First-principles data

Calculations on CeFeGe<sub>2</sub> (space group P-1) with r²SCAN yield a ΔE<sub>f</sub> of -0.51 eV per atom.
With r²SCAN, we obtain for Fe<sub>2</sub>VAl (space group P4/mmm) a volume of 11.3 Å³/atom.
With B3LYP, we obtain for CaMnSiO<sub>5</sub> (space group C2/c) a calculated electronic band gap of 3.43 eV.
With r²SCAN, we obtain for Zr<sub>2</sub>AlSi<sub>3</sub> (space group Amm2) an incompressibility of 126 GPa.
With a search for hops corrected in HSE06 (with a learned potential, which alone relaxed some or all structures), we obtain for SrCa<sub>3</sub>Mn<sub>8</sub>O<sub>16</sub> (space group Pm) a HSE06 migration energy for vacancy-mediated Ca diffusion along the most favorable pathway of 1.40 eV.
Calculations on Sc<sub>5</sub>As<sub>3</sub>Se<sub>2</sub> (space group P-3m1) with r²SCAN yield a volume of 20.6 Å³/atom.
With r2SCAN+U, we obtain for HfV15O40 (space group I4) a ρ of 3.73 g/cm^3 and an energy relative to competing phases of 39 meV per atom.
With r²SCAN, we obtain for the (010) surface plane of ScRu<sub>3</sub>Al<sub>2</sub> (space group Cmmm) an adsorption energy of intact N<sub>2</sub> (r²SCAN) of -1.53 eV.